First-principles data

tetragonal ZnMnLa2N (P4/mmm); LAK; magnetic moment 0.00 μB per atom
NiFe3 (Pmmm); PBEsol (remark: doubtful); magnetic moment 0.67 μB per atom